When hexagonal AgCuGaMg3Y3 (space group P-6) is calculated with r2SCAN meta-GGA, the bulk modulus is 63 GPa.